First-principles data

Q: What does SevenNet-0 (machine-learned potential) give for Zn2SiSe4 (I-42d)?
A: The lowest optical phonon frequency at Γ (imaginary shown as negative) is 45.34 cm^-1.

Q: What does HSE06 hybrid DFT give for Ba2La2Cu2Se3S3 (Pm)?
A: The calculated smallest valence-to-conduction band gap at the same k-point is 1.752 eV.